compound, symmetry, method, theoretical energy gap [eV], experiment
ZrS, P-62m, revTPSS, 0.00, "ZrS (NaCl type, Fm-3m): band gap 0 eV (a metal, no gap)"